First-principles data

Na2InGa3O6, isolated sheet
functional: PET-OMat-S (machine-learned potential)
remark: doubtful: the cell and its end members may not have kept one structure
E_mix (reference: InGaO2 and NaGaO2 sheets of the same type): -93.01 meV/atom